Calculated properties

[r2SCAN+rVV10] RuCuAl4 [C2/m]: atomic volume = 14 Å3/atom
[MACE-MPA-0 (machine-learned potential)] B5NPAs3 [Imm2]: atomic volume = 12 Å3/atom